* Ca1 O4 Ru1 (space group Pbcn, No. 60): DFT (r2SCAN) bulk modulus B 86 GPa
* O6 Sb1 Sn2 (space group P4$_2$/mnm, No. 136): r2SCAN+rVV10 ΔH$_f$ -1.72 eV per atom
* CsHg3Cd3GeAs3Se12 (space group R3): r2SCAN+rVV10 volume 28.7 Å^3/atom
* B1 Se3 W1 (space group P$\bar{3}$m1, No. 164): DD-r2SCANH with spin-orbit coupling calculated electronic band gap 1.60 eV
* Bi2 O4 Sr1 (space group C2/m, No. 12): HSE06+D3 volume 17.2 Å^3/atom
* Ge4 Mg1 Sn3 Te8 (space group R3m, No. 160): r2SCAN+rVV10 minimum optical vibrational frequency 33 cm^-1, maximum zone-center phonon frequency with LO-TO splitting 181 cm^-1
* Ag2 O3 Pd1 (space group Cm, No. 8), temperature: 900, bands: hse06, carriers: electrons, doping: 19: phonons at Γ and the response to a field (r2SCAN) static dielectric constant used in AMSET 15.4, effective polar-optical-phonon (POP) energy 34 meV
* Ni2 Pt1 Sn4 (space group R$\bar{3}$m, No. 166): DFT (r2SCAN) magnetization M 0.00 μ_B/atom
* B2 Ir2 La1 (space group Fddd, No. 70): DFT (r2SCAN) ΔH$_f$ -0.85 eV per atom
* Al1 Cu2 Yb1 (space group P6$_3$/mmc, No. 194): DFT (r2SCAN) D$_{calc}$ 7.66 g/cm^3, formation energy ΔE$_{cp}$ relative to the most competing phases 23 meV per atom, E$_{coh}$ per atom 3.68 eV per atom, DOS at E$_F$ 0.79 per eV per atom
* Al2 As6 K2 Li1 Na9 (space group P1, No. 1), temperature: 300: Boltzmann equation in the hybrid HSE06 average lattice thermal conductivity at 300 K (HSE06) 0.56 W/(m K), κ$_L$ along the lowest-κ direction at 300 K (HSE06, BTE) 0.46 W/(m K), ratio of maximum to minimum directional lattice thermal conductivity at 300 K from the Boltzmann transport equation with HSE06 1.35, mean ratio of phonon linewidth to phonon frequency at 300 K from the Boltzmann equation with HSE06 force constants 6.85 %, ratio of coherences' conductivity κ$_C$ to total lattice thermal conductivity at 300 K (Boltzmann equation, HSE06) 52.62 %
* Mg3GeN (space group Pm-3m), (210) surface: DFT (r2SCAN) surface energy per unit area 1.00 J/m²